DFT results

hexagonal AlB₇N₈ [No. 187], at a pressure of 2 GPa; HSE06@PBE; computed minimum direct energy gap: 3.940 eV